Calculated properties

crystal & space group & case & theory & remark & formation energy with Fermi level in mid gap [eV] \\
\hline
PdBaTeO$_6$ & P312 & $\mathrm{O_{i}}$ defect, Δμ from equilibrium with the host's decomposition products & r²SCAN with HSE06 band edges & - & 2.09 \\
CuGa3As2Te2 & P-4m2 & Ga vacancy, site 1d at 0 0 0.5, in the growth that favours it most & r²SCAN+rVV10 with HSE06 band edges & further charges may be stable & 1.46 \\
AgCuAl2Te4 & I-42m & Te vacancy, in the growth that favours it most & r²SCAN+rVV10 with HSE06 band edges & - & 2.14 \\
BiIn2Se4 & P4/nnc & I on Se's site, in the growth that favours it most & r²SCAN+rVV10 with HSE06 band edges & further charges may be stable & 0.93 \\
TaGaSrO$_5$ & C2/c & $\mathrm{Pm_{Sr}}$ defect, Δμ at the growth limit of lowest defect ΔH$_f$ & r²SCAN with HSE06 band edges & further charges may be stable & -0.73 \\
Bi14O16(SeO4)5 & C2 & interstitial H, in equilibrium with the phases into which the crystal would decompose & r²SCAN with HSE06 band edges & - & 0.77 \\
parawollastonite (monocalcium silicate) & P2$_1$/c & $\mathrm{H_{i}}$ defect, Δμ at the growth limit of lowest defect ΔH$_f$ & r²SCAN with HSE06 band edges & - & 1.04 \\
In$_4$HgP$_4$S & R3m & $\mathrm{V_{Hg}}$ defect, Δμ at the growth limit of lowest defect ΔH$_f$ & r²SCAN+rVV10 with HSE06 band edges & - & 2.10 \\
scheelite strontium tungsten oxide & - & $\mathrm{H_{i}}$ defect, Δμ at the growth limit of lowest defect ΔH$_f$ & r²SCAN with HSE06 band edges & - & 1.18 \\
Mg2CdO3 & P-3m1 & O vacancy, site 2d at 1/3 2/3 0.81, in the growth that favours it most & r²SCAN with HSE06 band edges & further charges may be stable & 0.96 \\
β-trisilicon tetranitride & - & $\mathrm{Li_{i}}$ defect, Δμ at the growth limit of lowest defect ΔH$_f$ & r²SCAN with HSE06 band edges & further charges may be stable & 1.09 \\
AgYTe$_2$ & P$\bar{4}$2$_1$m & $\mathrm{V_{Ag}}$ defect, Δμ at the growth limit of lowest defect ΔH$_f$ & r²SCAN+rVV10 with HSE06 band edges & - & 0.06 \\